Simulation summary

Within HSE06 (relaxed in HSE06), interstitial O in amorphous InGaZnO4 of low density (4.75 g/cm³) (remark: a learned potential made the glass; not checked against measurements, and a related check on crystals missed) is found to have a σ(U) over sites of 0.30 eV.